Simulation summary

trigonal Zr3VIn2C2 (P3m1) was studied in r²SCAN (remark: doubtful: a missing or small moment may come from starting with too little spin, or none), where its electronic DOS in a window of about ±0.4 eV centered on the Fermi energy equals 0.419 states/eV per atom.
Within r2SCAN+D3(BJ), Cl at the S position in hexagonal titanium monosulphide (P-6m2) (site fraction 1/27) is found to have an electronic DOS in a window of about ±0.4 eV centered on the Fermi energy of 0.272 states/eV per atom.
Ta3RhCo8 (P2/m) was studied in HSE06, where its electronic DOS in a window of about ±0.4 eV centered on the Fermi energy equals 0.377 states/eV per atom.
Within PBEsol, Cr at the Pd position (site 1 of 2) in tetragonal Pd3NiSe4 (P42/m) (site fraction 1/12) (remark: doubtful: the average over energy may be far from the value at the Fermi level itself, and can even change the other way) is found to have an electronic DOS in a window of about ±0.4 eV centered on the Fermi energy of 0.531 states/eV per atom and a spin polarization near E_F of 11.27 %.
Within r²SCAN, orthorhombic CaLa3Te4 (Cmmm) is found to have an electronic DOS in a window of about ±0.4 eV centered on the Fermi energy of 0.602 states/eV per atom.
Au5Ag2In6Sb2 (P1) was studied in HSE06, where its electronic DOS in a window of about ±0.4 eV centered on the Fermi energy equals 0.271 states/eV per atom.
Within PBEsol, Co at the Cu position in trigonal AuCu (P-3m1) (site fraction 1/18) is found to have an electronic DOS in a window of about ±0.4 eV centered on the Fermi energy of 0.396 states/eV per atom, a spin polarization near E_F of -20.24 % and a largest single-site spin moment (m_max) of 1.505 Bohr magnetons.
Within r2SCAN+SOC, a neutral Nb-site vacancy (next to 7 Nb and 1 Ta) in monoclinic Ta3Nb8 (C2/m) (supercell size: 33 atoms) is found to have an electronic DOS in a window of about ±0.4 eV centered on the Fermi energy of 1.293 states/eV per atom.
Within r2SCAN+SOC, a neutral As vacancy in Zr2Cu2Si2AsP (P4mm) (32-atom cell) is found to have an electronic DOS in a window of about ±0.4 eV centered on the Fermi energy of 0.222 states/eV per atom.
Ta3Au (P4/mmm) was studied in LAK, where its electronic DOS in a window of about ±0.4 eV centered on the Fermi energy equals 0.826 states/eV per atom.
S at the Se position (site 1 of 2) in rhombohedral Pd3NiSe6 (R3) (site fraction 1/24) was studied in HSE06 (remark: doubtful), where its electronic DOS in a window of about ±0.4 eV centered on the Fermi energy equals 0.346 states/eV per atom.
Sr substituting for Ca (18-fold site) in CaPt3PdB (P6/mmm) (25% Sr) was studied in r2SCAN+SOC, where its electronic DOS in a window of about ±0.4 eV centered on the Fermi energy equals 0.439 states/eV per atom.